First-principles data

- gaseous Fe(O2CH), name: (formato)iron: ωB97M-V without VV10//ωB97X-D3(BJ) (remark: not checked against measurements; a ground state's spin is unsure) mean static electronic polarizability 8.83 Å³
- gaseous SiF3(OEt), name: ethoxytrifluorosilane: ωB97M-V without VV10//ωB97X-D3(BJ) (remark: not checked against measurements) mean static electronic polarizability 7.60 Å³
- gaseous TiEtCl3, name: trichloro(ethyl)titanium: ωB97M-V without VV10//ωB97X-D3(BJ) (remark: not checked against measurements) mean static electronic polarizability 15.7 Å³
- gaseous SeH(NMe2), name: (dimethylamido)hydridoselenium: ωB97M-V without VV10//ωB97X-D3(BJ) (remark: not checked against measurements) mean static electronic polarizability 9.64 Å³
- gaseous SiH3(OCH2CF3), name: (2,2,2-trifluoroethoxy)silane: ωB97M-V without VV10//ωB97X-D3(BJ) (remark: not checked against measurements) mean static electronic polarizability 8.67 Å³
- gaseous WBr, name: tungsten monobromide: ωB97M-V without VV10//ωB97X-D3(BJ) (remark: not checked against measurements) mean static electronic polarizability 11.7 Å³
- gaseous AsH2(tBu), name: (tert-butyl)arsine: ωB97M-V without VV10//ωB97X-D3(BJ) (remark: not checked against measurements) mean static electronic polarizability 12.7 Å³
- gaseous AsF2Br, name: bromodifluoroarsine: ωB97M-V without VV10//ωB97X-D3(BJ) (remark: not checked against measurements) mean static electronic polarizability 7.84 Å³
- gaseous SiCl2(NEtMe), name: dichloro(ethylmethylamido)silicon: ωB97M-V without VV10//ωB97X-D3(BJ) (remark: not checked against measurements) mean static electronic polarizability 15.6 Å³
- gaseous FeO, name: iron monoxide: ωB97M-V without VV10//ωB97X-D3(BJ) (remark: not checked against measurements) mean static electronic polarizability 5.92 Å³
- gaseous Fe(O2CH)2, name: bis(formato)iron: ωB97M-V without VV10//ωB97X-D3(BJ) (remark: not checked against measurements) mean static electronic polarizability 8.42 Å³
- gaseous RhCl2(OH), name: dichloro(hydroxo)rhodium: ωB97M-V without VV10//ωB97X-D3(BJ) (remark: not checked against measurements; a ground state's spin is unsure) mean static electronic polarizability 10.9 Å³